We ran LAK on r²SCAN geometries on an O atom (bonded to 2 In and 1 Zn; 2.52 Å from the defect) at interstitial H (charge -1; as a hydroxyl; nearest metals Zn at 2.4 Å, Ga at 2.5 Å, In at 2.6 Å, In at 2.7 Å and Zn at 3.0 Å) in amorphous InGaZnO4 cooled from the melt at 3 K/ps (remark: such values missed their lab check; a learned potential made the glass; it may ionize in a larger cell; metals trap two of the electrons, and in HSE06 such forms are almost never as stable as charge +1; includes a lasting rearrangement of the glass) and found that its quadrupole coupling C_Q of ¹⁷O is 3.80 MHz.